Calculated properties

r2SCAN+rVV10 gives C12H10AgN3O5 (C2) a valence-band separation Ev1 − Ev2 of 0.23 eV.